Calculated properties

r2SCAN+D3(BJ) gives Sn replacing In (Sn_{In}) (site 1 of 5) in ordered In0.625Ga0.375Te0.25Se0.75 in P1 (1 in 10) a calculated widest gap near the Fermi level of 0.469 eV and a calculated gap between filled and empty levels of 0.000 eV. mBEEF gives P substituting for Se (site 2 of 5) in Hf4S3Se5 in Pm (1 in 10) (remark: doubtful) a calculated widest gap near the Fermi level of 0.551 eV. HSE06 gives Ca3SO5 in Imm2 a bulk modulus of 74 GPa. PET-OMat-S (machine-learned potential) gives Fe4As4Sb3P in Cm a formation energy of -0.13 eV/atom. PBEsol predicts that CoNiB2 in C2/m has a volume of 7.7 Å³/atom. HSE06 predicts that B replacing C (B_{C}) (site 2 of 3) in Zr7C3N4 in Cm (1 in 9) has a substitution energy of 1.06 eV. HSE06 gives Al5N2AsSb2 in Imm2 a calculated band gap of 0.00 eV. r²SCAN predicts that a neutral O monovacancy (V_{O}) (site 1 of 4) in CuPbAsO4 in P-1 (28-atom cell) has a mean outward shift of the defect site's first shell of neighbours of -0.229 Å and a largest shift of a host atom of 0.245 Å. r²SCAN gives the (100) surface of SrRhGe3 in I4mm (4.4 Å film) a mean distance to the nearest neighbour of 2.606 Å, a distance between the film's outermost nuclei of 2.630 Å and a shortest distance between two atoms of 2.436 Å. r²SCAN gives a TaSn2(101) slab in I4/mcm (6.5 Å film) (remark: doubtful: the cells may differ in a second way, such as a distortion that only some of them made, so their differences needn't come from the stated change) a work function of 4.25 eV. PET-OMat-S+D3(BJ) (machine-learned potential) gives ordered InP0.5As0.25Sb0.25 in P3m1 an elastic constant C44 of 6.03 GPa, a Poisson's ratio (Hill average) of 0.391, a Vickers hardness (empirical estimate) of 1.856 GPa, a longitudinal speed of sound in a polycrystal of 3.623 km/s, a transverse speed of sound in a polycrystal of 1.535 km/s and an elastic Debye temperature of 169.0 K. PET-OMat-S (machine-learned potential) predicts that Co4SiGe3 in Cm has a shear modulus (Hill average) of 81.38 GPa, a Young's modulus (Hill average) of 208.3 GPa, a highest zone-centre vibration of the computed cell of 355.0 cm⁻¹, an energy of mixing from CoGe and CoSi in the C2/m structure of 20.85 meV/atom, a Poisson's ratio (Hill average) of 0.280 and a longitudinal speed of sound in a polycrystal of 5.875 km/s. r2SCAN+D3(BJ)+SOC gives a neutral Ta monovacancy (V_{Ta}) in TaW2Mo in F-43m (32-atom cell) a density of states within about 0.4 eV of the Fermi level of 0.536 states/eV per atom. HSE06 predicts that a slab cut parallel to the (0001) plane of cobalt (Co) (about 15 Å thick, with Cu for the outermost Co) (remark: doubtful) has a spin polarisation near the Fermi level of -8.14 %. BEEF-vdW predicts that EuCdSn in P6_3mc (remark: doubtful) has a density of states within about 0.4 eV of the Fermi level of 1.627 states/eV per atom. HSE06 gives SrPb2B3P3O15 in C2 a calculated band gap of 6.39 eV. HSE06 predicts that Cs2SnBr4I2 in I4/mmm has a mean electron effective mass of 0.40 m_e. LDA gives the (100) surface of La2NiAl4Ge2 in I4/mmm (8.5 Å film) a density of states within about 0.2 eV of the Fermi level of 0.533 states/eV per atom. HSE06 predicts that Cu4MnNiGe2S8 in Amm2 has a largest spin moment on one atom of 4.364 μB. DD-RSH-CAM predicts that Te substituting for Br in C2NH8Br in P21/m (1 in 4) (remark: doubtful) has a calculated widest gap near the Fermi level of 3.267 eV. r²SCAN gives Ir replacing Co (Ir_{Co}) (site 1 of 3) in Rh2Co5 in R-3m (20% Ir) a density of states within about 0.4 eV of the Fermi level of 1.066 states/eV per atom, a spin polarisation near the Fermi level of -42.08 %, a net spin moment of the cell of 8.941 μB and a largest spin moment on one atom of 2.082 μB. PBEsol gives ordered Cs2Rb2Zn0.5Hg0.5Bi2 in C2/m (remark: doubtful) a hole mass (harmonic mean over directions) of 1.084 m_e. HSE06 gives the (010) surface of CsPdCl3 in Ibam (13.6 Å film) an electron affinity of 3.50 eV. HSE06 gives an Y6PdCu5(010) slab in Cmmm (14.6 Å film) a work function of 3.18 eV.